[DFT (r2SCAN)] intermetallic Ti4VAl (#38): Debye temperature from elastic constants = 403.2 K
[r2SCAN+rVV10] ordered Cd0.8Hg0.2S0.2Te0.8 (#160), bromine on the sulfur site (BrS), substitution level 1/4: calculated widest DOS gap near the Fermi level E_F = 0.253 eV, calculated HOMO-LUMO gap = 0.000 eV
[DFT (LDA)] intermetallic LaPd4AlIn (#119): calculated energy band gap = 0.00 eV
[DFT (r2SCAN)] cadmium zinc selenide Cd2ZnSe3 (#157), arsenic on the selenium site (AsSe) (next to 3 Cd and 1 Zn), substitution level 1/18: a = 7.279 Å, c = 6.968 Å, ⟨d⟩ from the doped site to its 4 NNs = 2.543 Å, relative change in volume per atom = -0.126 %